First-principles data

PET-OMat-S (machine-learned potential) run on orthorhombic intermetallic W6Mo in Fmmm, #69 finished: bulk modulus K = 287 GPa